DFT results

compound	space group	case	theory	remark	result
AlRhO3	P6_3/mmc	(10-11) surface, terminated by a half layer of Rh over 2 O	r²SCAN	-	computed band gap at the surface 0.96 eV
In4.5Sc1.5WO12	R-3	disordered solid solution	r²SCAN	-	energy of mixing 11.9 meV/atom; interaction parameter Ω 0.201 eV per shared site; D_calc 6.94 g/cm^3; relative volume of mixing ΔV_mix/V_Vegard 0.2 %
Ca3In2As4	Pnnm	antisite indium on the arsenic sublattice (InAs), on the 4g position, fractional coordinates 0.23, 0.83, 0	r2SCAN+rVV10 with HSE06 band edges	-	PL FWHM (300 K, hole capture, initial charge -1) 0.22 eV
ilmenite-type CuVO3	R-3	Cl on O's site, in the growth that favours it most	r2SCAN with HSE06 band edges	further charges may be stable	formation energy at the VBM for charge state +1 1.18 eV; formation energy at the VBM for charge state 0 2.17 eV; formation energy at the VBM for charge state -1 3.68 eV
CaNiAs	P-6m2	(10-10) surface, terminated by Ca over As	r²SCAN	-	WF 2.26 eV
Hf3O3N2	Cm	C on N's site, site 2a at 0.56 0 0.36, in the growth that favours it most	r2SCAN with HSE06 band edges	further charges may be stable	ΔHf (EF = E_VBM + Eg/2) 2.40 eV
CsAgCl2	Cmcm	Ag vacancy	r2SCAN+rVV10 with HSE06 band edges	further charges may be stable	acceptor ionization energy (-/0) 1.09 eV; acceptor level (-/0) below Ec 2.70 eV
m-HfO2	-	substitutional lutetium impurity at the hafnium site neighboring a substitutional fluorine impurity at the oxygen site (LuHf–FO)	r²SCAN	at or just beyond a band edge in HSE06	double acceptor level (2-/-) above Ev 4.93 eV
LaZn3As3	Pnma	neutral zinc vacancy defect (VZn), Zn-rich chemical potential, lattice site 4c, frac. coords. [0.43, 0.25, 0.96]	r²SCAN	-	formation enthalpy 1.11 eV
Sr3Cu2Fe2O5S2	I4/mmm	(1 0 1) surface, terminated by S over Cu and, on the other side, terminated by FeO over O	r²SCAN	-	mean specific surface energy 0.95 J/m2; occupied surface-state level above the bulk VBM 0.34 eV; lowest empty surface level below the bottom of the conduction band 0.17 eV; average tensile surface stress (τ11 + τ22)/2 1.4 N/m
Na2UF8	I4/mmm	Sm on Na's site	r2SCAN with HSE06 band edges	further charges may be stable; 4f levels left out	double donor level (+/2+) above Ev 2.96 eV; double donor level (+/2+) below Ec 1.70 eV; donor level (0/+) above Ev 3.41 eV; donor ionization energy (0/+) 1.25 eV
ZnSb2F12	P-1	(0 1 1) surface, terminated by F over F and F, from the bulk band edges	HSE	-	E_vac − E_VBM 12.68 eV
Si2ON2	Cmc2_1	substitutional zinc impurity at the silicon site (ZnSi), Δμ at the growth limit of lowest defect ΔHf	r2SCAN with HSE06 band edges	-	ΔHf (EF = E_VBM + Eg/2) 2.94 eV
Be2Ge2AsP3	C2	P on As's site, in the growth that favours it most	r2SCAN with HSE06 band edges	-	ΔHf (EF = E_VBM + Eg/2) -0.04 eV
BaAg2PdF6	C2/m	interstitial F	r2SCAN with HSE06 band edges	further charges may be stable	acceptor ionization energy (-/0) 1.33 eV; acceptor level (-/0) below Ec 1.96 eV
Gd2NiO4	I4/mmm	(103) surface, ending in half a plane of O over O and Gd	r2SCAN+U	-	isotropic part of the surface stress tensor (positive for tension) -0.3 N/m